- substitutional Zn on Mo sites at the (112)[1-10] symmetric tilt grain boundary of C11b-MoSi2, substituting on the most open Mo site, one solute atom per 0.82 nm²: r2SCAN (remark: not checked against measurements) segregation energy relative to a substitutional site in bulk MoSi2 (negative = favorable segregation) -0.85 eV